First-principles data

crystal & space group & system & functional & remark & result \\
\hline
rutile SnO2 & P42/mnm & Au on Sn's site, charge -1, spin 1, about D2h symmetry & HSE06 & the ground state is unsure & total net spin on gold atoms 1.02 electrons; total net spin on oxygen atoms 0.95 electrons; total net spin on tin atoms 0.03 electrons \\
GaN & - & Au at the Ga position (AuGa), charge q = 0, electron spin 1, symmetry ≈ Cs & DD-PBE0 on HSE06 geometries & the ground state is unsure & total net spin on gold atoms 0.62 electrons; total net spin on gallium atoms 0.04 electrons; total net spin on nitrogen atoms 1.34 electrons \\